Simulation summary

According to r2SCAN meta-GGA, tetragonal La2ZnO4 in P42/ncm has a formation energy from the elements of -3.0 eV/atom. At the r2SCAN meta-GGA level, tetragonal V2Rh5Si in P4/mmm shows a formation energy from the elements of -0.5 eV/atom.